## gallium vanadium molybdenum oxide Ga2VMoO6 (C2/c, monoclinic), at 300 K
r2SCAN+U results
κL along a: 14 W m⁻¹ K⁻¹
κph ∥ b: 12 W m⁻¹ K⁻¹
lattice thermal conductivity κl in the c direction: 14 W m⁻¹ K⁻¹